First-principles data

Task: estimate the transition-state theory on rev-vdW-DF2//r2SCAN+rVV10 result for the reaction O-H* + AlMe3 → O-AlMe2* + CH4 (AlMe3 = trimethylaluminium) at a full inhibitor layer of bis(dimethylamino)dimethylsilane (bound by SiMe2(NMe2)2 + H* → SiC4H12N* + C2H7N; 2.1 per nm²), less one molecule per cell, on a-SiO2 slab with 4.1 surface OH per nm² (at a gas pressure of 10 Pa, in a 1.45 nm² simulation cell) (remark: not checked against measurements; one patch of a glass that a learned potential made; the reference layer relaxed to a lower form; the slab has a lower form; with estimated vibrations).
Answer: Arrhenius activation energy of the reaction from the adsorbed state (250 °C) 0.73 eV, log10 of the rate constant of the reaction from the adsorbed state in s⁻¹ (250 °C) 6.1, log10 of the reverse rate constant in s⁻¹ (250 °C) -4.1, Arrhenius activation energy of desorption of the gaseous product (250 °C) 0.04 eV, log10 of the rate constant of desorption of the gaseous product in s⁻¹ (250 °C) 12.5 and log10 of the reaction probability per collision (250 °C) -2.3